Crystal & Space group & Case & Method & Remark & Result \\
\hline
Y$_{4}$Ga$_{2}$O$_{9}$ (yttrium gallium oxide) & P2$_{1}$/c & at T = 600 K & DFT (r2SCAN) & - & lattice thermal conductivity along the a axis 1.8 W m-1 K-1; κ$_{L}$ along b 1.7 W m-1 K-1; κ$_{L}$ along c 1.6 W m-1 K-1 \\
Y2CuInS4 & Cmcm & - & DFT (r2SCAN) & - & yttrium phonon band centre 144 cm-1; copper phonon band centre 118 cm-1; indium phonon band centre 50 cm-1; sulfur phonon band centre 224 cm-1 \\
NaInO$_{2}$ (sodium indium oxide) & R-3m & - & DFT (r2SCAN) & - & average volume per atom 12.4 Å3/atom \\
orthorhombic SiSe$_{2}$ & - & holes & r²SCAN + SOC & - & (PF/τ)_max (300 K) 11 ×10¹⁰ W/(m K² s); (PF/τ)_max (600 K) 24 ×10¹⁰ W/(m K² s); (PF/τ)_max (900 K) 32 ×10¹⁰ W/(m K² s) \\
WMo3S8 & P-6m2 & - & r²SCAN+rVV10 & without LO-TO splitting & maximum zone-center phonon frequency (no LO-TO splitting) 473 cm-1 \\
Ag$_{4}$Bi$_{2}$O$_{5}$ (silver bismuth oxide) & Pnna & - & DFT (r2SCAN) & - & highest polar LO phonon frequency 594 cm-1 \\
intermetallic Co$_{3}$Ni & P6$_{3}$/mmc & - & DFT (r2SCAN) & without LO-TO splitting & maximum zone-center phonon frequency (no LO-TO splitting) 296 cm-1 \\
TiGe2O6 & C2/c & at 600 K & DFT (r2SCAN) & - & 50% quantile of the κ$_{L}$-weighted phonon frequency distribution for a 100 nm grain size 123 cm-1; 90% quantile of the κ$_{L}$-weighted phonon frequency distribution for a 100 nm grain size 499 cm-1 \\
Cu$_{4}$SnP$_{10}$ (copper tin phosphide) & R3m & electrons & r²SCAN + SOC & The undoped crystal's own electrons and holes change the coefficient by 10 μV/K or more up to 10¹⁹ per cm³ at 900 K, and the second set's often at heavier doping and lower temperature too. Those values hang on the gap, and on giving electrons and holes the same relaxation time. r2SCAN usually makes a gap too narrow. HSE06 gives these bands a gap of 1.04 eV & S at carrier concentration 1e+18 cm⁻³ and T = 300 K -319 μV K⁻¹; S at carrier concentration 1e+19 cm⁻³ and T = 300 K -164 μV K⁻¹; S at carrier concentration 1e+20 cm⁻³ and T = 300 K -88 μV K⁻¹; S at carrier concentration 1e+21 cm⁻³ and T = 300 K -37 μV K⁻¹ \\
ErCrO$_{3}$ (erbium chromium oxide) & Pnma & at T = 600 K & r²SCAN+U & - & phononic part of the thermal conductivity 4.3 W m-1 K-1; phonon thermal conductivity of the isotopically pure crystal 4.3 W m-1 K-1; κ$_{L}$ at 100 nm grain size 3.1 W m-1 K-1; lattice thermal diffusivity α$_{L}$ 1.2 mm²/s; volumetric heat capacity at constant volume 3.57 MJ/(m³ K); heat-capacity-weighted mean anharmonic linewidth relative to frequency (%) 3.2 \\
InB$_{4}$O$_{7}$ & Pmn2$_{1}$ & - & r²SCAN and HSE06 & - & static relative permittivity 15.5 \\
ZrCu$_{2}$P$_{2}$ (zirconium copper phosphide) & P-3m1 & holes & r²SCAN + SOC & The undoped crystal's own electrons and holes change the coefficient by 10 μV/K or more up to 10²¹ per cm³ at 300 K, up to 10²¹ at 600 K and up to 10²¹ at 900 K, and the second set's often at heavier doping and lower temperature too. Those values, of which some even have their sign reversed, hang on the overlap, and on giving electrons and holes the same relaxation time. r2SCAN can close a real gap. HSE06 gives these bands no gap & S at carrier concentration 1e+18 cm⁻³ and T = 300 K -2 μV K⁻¹; S at carrier concentration 1e+19 cm⁻³ and T = 300 K -2 μV K⁻¹; S at carrier concentration 1e+20 cm⁻³ and T = 300 K -2 μV K⁻¹; S at carrier concentration 1e+21 cm⁻³ and T = 300 K 3 μV K⁻¹ \\
Sr3B2S6 & C2/c & - & hybrid DFT (HSE06) & - & electronic dielectric constant 4.10; index of refraction (n) 2.03; birefringence Δn 0.182; reflectance in the transparent region below the gap 0.115; electronic polarisability 31.3 Å³ per formula unit \\
Ba$_{3}$CaMo$_{2}$O$_{9}$ (barium calcium molybdenum oxide) & C2 & at T = 600 K & r²SCAN+U & - & force from third-order IFCs as % of that from second-order IFCs at classical thermal displacements 24; Γ$_{4ph}$ as a percentage of Γ$_{total}$ for heat-carrying phonons 17; wave-like tunneling share of κ$_{L}$ in percent 42 \\
guanajuatite (Bi$_{2}$Se$_{3}$) & - & - & HSE06 + SOC & - & thermopower S (undoped, T = 600 K) -367 μV K⁻¹; thermopower S (undoped, T = 900 K) -252 μV K⁻¹ \\
Sr$_{3}$WN$_{4}$ (strontium tungsten nitride) & Pmn2$_{1}$ & - & DFT (r2SCAN) & - & highest linear electro-optical (Pockels) coefficient 5.01 pm/V; maximum electro-optic figure of merit n³r 50.4 pm/V; max. EO figure of merit n³r/ε$_{r}$ (ε$_{r}$ parallel to the field) 4.29 pm/V \\